DFT results

GeS2 glass, one H2 molecule, at one cell's bottleneck, in a ring of 9 Ge and 8 S atoms, centred 2.37 Å from the nearest atom of the undisturbed glass, closest contact H to S 2.49 Å
functional: r²SCAN on r²SCAN+rVV10 geometries
remark: not checked against measurements; a learned potential made the glass; the top is approximate, as no saddle converged
barrier to permeation (highest point of the easiest path through the glass, relative to the free gas): 0.36 eV
barrier to diffusion (highest point of the easiest path through the glass, relative to the lowest site): 0.38 eV

Σ3 (112)[1-10] symmetric tilt CSL boundary in CsCl-type RhAl with Al substituted by P, most stable site, one solute atom per 0.87 nm²
functional: r²SCAN
shortest P-Rh distance from the solute: 2.40 Å
shortest P-Al distance from the solute: 2.67 Å
Bader charge of the P solute: -0.31 e
Voronoi volume of the P solute: 12.9 Å³